Computed values

Q: What does DFT (r2SCAN) give for Sr3Ca12Mg (space group #123)?
A: The B0 is 17 GPa.

Task: estimate the DFT (r2SCAN) result for ZrNb2Sn (space group #63).
Answer: B0 139 GPa